1. isolated Cr⁰–I⁰ atom pair, lowest electronic state obtained, classical binary collision, repulsive part of the potential only, energy in the centre-of-mass frame: scalar-relativistic MP2 (remark: not checked against measurements; less sure, as one determinant describes the pair poorly) transport cross section at 3000 eV 0.780 Å²
2. an isolated pair of neutral Sc and Te atoms, lowest electronic state found, classical scattering by the repulsive part of the potential, by centre-of-mass energy: scalar-relativistic PBE0 (remark: not checked against measurements) transport cross section at 100 eV 4.84 Å², transport cross section at 300 eV 2.90 Å², transport cross section at 1000 eV 1.46 Å², transport cross section at 3000 eV 0.736 Å²
3. isolated Mn⁰–Br⁰ atom pair, lowest electronic state obtained, classical binary collision, repulsive part of the potential only, energy in the centre-of-mass frame: scalar-relativistic CCSD(T) (remark: not checked against measurements; less sure, as one determinant describes the pair poorly) transport cross section at 100 eV 3.87 Å², transport cross section at 300 eV 2.39 Å², transport cross section at 1000 eV 1.26 Å²
4. an isolated pair of neutral N and Bi atoms, lowest electronic state found, classical scattering by the repulsive part of the potential, by centre-of-mass energy: scalar-relativistic CCSD(T) (remark: not checked against measurements) transport cross section at 100 eV 3.33 Å², transport cross section at 300 eV 1.97 Å², transport cross section at 1000 eV 0.983 Å², transport cross section at 3000 eV 0.461 Å²
5. isolated K⁰–Ru⁰ atom pair, lowest electronic state obtained, classical binary collision, repulsive part of the potential only, energy in the centre-of-mass frame: scalar-relativistic MP2 (remark: not checked against measurements; less sure, as one determinant describes the pair poorly) transport cross section at 100 eV 3.84 Å², transport cross section at 300 eV 2.40 Å², transport cross section at 1000 eV 1.30 Å², transport cross section at 3000 eV 0.639 Å²
6. isolated B⁰–V⁰ atom pair, lowest electronic state obtained, classical binary collision, repulsive part of the potential only, energy in the centre-of-mass frame: scalar-relativistic ωB97M-V (remark: not checked against measurements) transport cross section at 100 eV 1.80 Å², transport cross section at 300 eV 1.01 Å², transport cross section at 1000 eV 0.423 Å², transport cross section at 3000 eV 0.166 Å²
7. an isolated pair of neutral Si and K atoms, lowest electronic state found, classical scattering by the repulsive part of the potential, by centre-of-mass energy: scalar-relativistic PBE0 (remark: not checked against measurements) transport cross section at 100 eV 3.40 Å², transport cross section at 300 eV 1.82 Å², transport cross section at 1000 eV 0.781 Å², transport cross section at 3000 eV 0.334 Å²
8. isolated O⁰–Nb⁰ atom pair, lowest electronic state obtained, classical binary collision, repulsive part of the potential only, energy in the centre-of-mass frame: scalar-relativistic Hartree-Fock (remark: not checked against measurements) transport cross section at 100 eV 2.53 Å², transport cross section at 300 eV 1.59 Å², transport cross section at 1000 eV 0.796 Å², transport cross section at 3000 eV 0.356 Å²
9. isolated O⁰–Cd⁰ atom pair, lowest electronic state obtained, classical binary collision, repulsive part of the potential only, energy in the centre-of-mass frame: scalar-relativistic LDA (remark: not checked against measurements) transport cross section at 100 eV 2.82 Å², transport cross section at 300 eV 1.68 Å², transport cross section at 1000 eV 0.853 Å², transport cross section at 3000 eV 0.390 Å²
10. isolated Hf⁰–Au⁰ atom pair, lowest electronic state obtained, classical binary collision, repulsive part of the potential only, energy in the centre-of-mass frame: scalar-relativistic CCSD(T) (remark: not checked against measurements; less sure, as one determinant describes the pair poorly) transport cross section at 100 eV 5.39 Å², transport cross section at 300 eV 3.61 Å²
11. isolated Na⁰–Nb⁰ atom pair, lowest electronic state obtained, classical binary collision, repulsive part of the potential only, energy in the centre-of-mass frame: scalar-relativistic r²SCAN (remark: not checked against measurements) transport cross section at 100 eV 3.46 Å², transport cross section at 300 eV 1.90 Å², transport cross section at 1000 eV 0.949 Å², transport cross section at 3000 eV 0.441 Å²
12. isolated Fe⁰–Mo⁰ atom pair, lowest electronic state obtained, classical binary collision, repulsive part of the potential only, energy in the centre-of-mass frame: scalar-relativistic r²SCAN (remark: not checked against measurements) transport cross section at 100 eV 3.54 Å², transport cross section at 300 eV 2.32 Å², transport cross section at 1000 eV 1.35 Å², transport cross section at 3000 eV 0.715 Å²